Simulation summary

* ordered CaPt2Ge0.5Si1.5 in P-4m2: DFT-r2SCAN shear elastic modulus 29.8 GPa, Young's modulus of elasticity 83.3 GPa, Poisson's coefficient ν 0.40, calculated density 9.54 g/cm^3, modulus of hydrostatic compression 133 GPa, elastic anisotropy index Aᵁ 5.5
* LiEu2Fe2N3 in C2/c: DFT-r2SCAN volume 14 Å³ per atom
* LaY2S3 in P-3m1: DFT-r2SCAN T_vis of a 10 nm film 75 %, hyperbolic spectral bandwidth Δ(ħω) 0.00 eV, interband ε2 averaged over 800–2500 nm 6.2
* Rb2LiPuCl6 in Fm-3m: r²SCAN+U saturation magnetisation μ_0M_s 0.20 T
* MnNi14Zn in Amm2: DFT-r2SCAN unscreened plasma frequency 5.35 eV, vF,rms 3.46 ×10⁵ m/s, ρ0 × λ 8.32 ×10⁻¹⁶ Ω m², ωp,min 4.94 eV, ωp,max 5.67 eV, product of bulk resistivity and mean free path (ρ0λ) along the optimal axis 6.71 ×10⁻¹⁶ Ω m²
* Sc4RhCu2Zn in R-3m: DFT-r2SCAN optical dielectric constant (real part, 633 nm) -1.8, imaginary part of the relative permittivity at 633 nm 10
* C4H7NO2S in P212121: r²SCAN+rVV10 absolute value of eQV_zz/h at the sulfur nucleus 45.2 MHz, frequency of the uppermost S NQR line 23.9 MHz
* ThB12H12 in Cc: DFT-r2SCAN density of states effective mass for electrons 4.5 m_e, conduction band effective density of states Nc at 300 K 2.4e+20 cm⁻³, CB1–CB2 separation within the CBM spin channel 0.05 eV, effective mass of holes 6.6 m_e, hole density-of-states effective mass 5.6 m_e, effective valence band density of states (300 K) 3.3e+20 cm⁻³
* Sr3La3MgTe8 in R-3m: r²SCAN+rVV10 unscreened plasma frequency 2.02 eV, vF,rms 4.51 ×10⁵ m/s, ρ0 × λ 54.7 ×10⁻¹⁶ Ω m², ωp,min 2.01 eV, ωp,max 2.02 eV, product of bulk resistivity and mean free path (ρ0λ) along the optimal axis 54.4 ×10⁻¹⁶ Ω m²
* LaLuO3 in R-3c: r²SCAN + SOC energy separation of the spin-split valence bands 0.00 meV, valence-band spin-splitting constant 0.00 eV Å, CB spin splitting 0.00 meV, spin-splitting strength α in the conduction band 0.00 eV Å
* LaGaGe2O7 in P21/c: r²SCAN shifted to the HSE06 gap principal refractive index at 589 nm (46° from a) 1.84, refractive index at 18° from [001] at a wavelength of 589 nm 1.85, refractive index n along [010] at λ = 589 nm 1.89
* La2Rh4Ge3 in Cmce: DFT-r2SCAN interband contribution to ε2 at 3 eV 14, interband contribution to ε2 at 5 eV 10
* BaFe2O(BO3)2 in R32: r²SCAN+U hole effective mass in the ab plane 7.1 m_e, hole mass parallel to the c-axis 27 m_e
* Y5BiTe4 in Immm: r²SCAN+rVV10 volume 29 Å³ per atom
* ThGa in Pnma: DFT-r2SCAN net spin moment 0.2 Bohr magnetons per atom
* Ba2B4Se13 in P21/c: DFT-r2SCAN Ba 5p PDOS per atom integrated over occupied states 6.0, DOS-weighted average of E − E_VBM over occupied Ba 5p states -13.04 eV, B 2p PDOS per atom integrated over occupied states 2.4, Se 4p PDOS per atom integrated over occupied states 4.3, DOS-weighted average of E − E_VBM over occupied Se 4p states -2.84 eV
* ErRh3B in Pm-3m: DFT-r2SCAN (remark: 4f moments left out) logarithmic volume derivative of the magnetic moment 7.01, modulus of hydrostatic compression 201 GPa
* PbZrO3 in P21/c: r²SCAN + SOC r2SCAN band gap with spin-orbit coupling 3.19 eV
* KCa(NH2)3 in P21/c: r²SCAN + SOC energy separation of the spin-split valence bands 0.00 meV, valence-band spin-splitting constant 0.00 eV Å, CB spin splitting 0.00 meV, spin-splitting strength α in the conduction band 0.00 eV Å
* LaNi2Zn in Pmmn: DFT-r2SCAN density of states at the Fermi level 0.47 per eV per atom
* CsV3[BP2O8(OH)2]2·2H2O in C2/m: r²SCAN+U cesium electric field gradient (Vzz) -2.01 ×10²¹ V/m², electric field gradient asymmetry η at the cesium nucleus 0.62, absolute value of eQV_zz/h at the cesium nucleus 0.167 MHz, frequency of the uppermost Cs NQR line 0.034 MHz, boron electric field gradient (Vzz) -0.146 ×10²¹ V/m², electric field gradient asymmetry η at the boron nucleus 0.16
* Cr4OF11 in P1: r²SCAN+U volume 11 Å³ per atom
* Mn2PdAu5 in Pbam: DFT-r2SCAN density of states at the Fermi level 0.42 per eV per atom
* CsHgTe2 in Cccm: r²SCAN+rVV10 ΔEf -0.6 eV/atom
* Y6Mg23Ru in Fm-3m: DFT-r2SCAN density of states at the Fermi level 0.67 per eV per atom
* HfPdPt6 in P4/mmm: DFT-r2SCAN mean Hf Bader volume 11.1 Å3, mean Pd Bader volume 13.9 Å3, mean Pt Bader volume 16.7 Å3
* Y3Mg3Ag2Au in P-62m: DFT-r2SCAN single-crystal elastic constant C11 86.9 GPa, single-crystal elastic constant C12 48.3 GPa, single-crystal elastic constant C13 61.4 GPa, single-crystal elastic constant C33 76.2 GPa, single-crystal elastic constant C44 36.3 GPa
* monoclinic TmNiO3: r²SCAN+U shifted to the HSE06 gap index of refraction at 589 nm almost perpendicular to the ab-plane 2.48, refractive index n along [010] at λ = 589 nm 2.55, principal refractive index at 589 nm (8° from a) 2.73
* PbNiSi2O6 in C2/c: r²SCAN+U silicon electric field gradient (Vzz) -3.87 ×10²¹ V/m², electric field gradient asymmetry η at the silicon nucleus 0.36
* YMoN3 in P21/m: DFT-r2SCAN mean Bader charge on yttrium atoms 2.13 e, mean Bader charge on molybdenum atoms 2.34 e, mean Bader charge on nitrogen atoms -1.49 e
* Na6ICl5 in C2/m: DFT-HSE06 theoretical band gap Eg 5.5 eV
* ScNi5 in P6/mmm: DFT-r2SCAN density of states at the Fermi level 0.71 per eV per atom